Calculated properties

vdW-DF2 run on Ta8Zn in I4/mmm, (110) surface, 13.6 Å film finished: electron work function = 5.02 eV